Calculated properties

According to GGA-PBEsol, Pt2Co5Cu in Cmmm has a volumetric mass density of 13.12 g cm⁻³, a ⟨d_NN⟩ of 2.519 angstrom, a cell length a of 5.093 angstrom, a b-axis lattice constant of 7.298 angstrom, a c of 5.096 angstrom and a mean Cu–neighbor distance (12 nearest neighbors) of 2.567 angstrom.
According to LDA, a Nb atom occupying a Sn lattice site in CoSn2 in I4/mcm (1 of 16 replaced) (remark: doubtful: it includes the strain energy of another functional's geometry) has a ΔE_sub of 0.20 eV.
At the GGA-PBEsol level, a Co atom occupying a Rh lattice site (next to 8 Hf and 6 Rh) in Hf4MnRh3 in P4/mmm (1 of 12 replaced) (remark: doubtful) shows a cell spin magnetic moment of 0.879 μ_B.
According to HSE, the (110) surface of Cs2AgFeCl6 in Fm-3m (7.1 Å film) (remark: not the ground state) has a net magnetization of 0.50 μB/atom.